Simulation summary

BLYP gives Sr2Cu2SiGe5 (Amm2, orthorhombic) (remark: doubtful: it includes the strain energy of another functional's geometry) a formation energy of -0.23 eV/atom.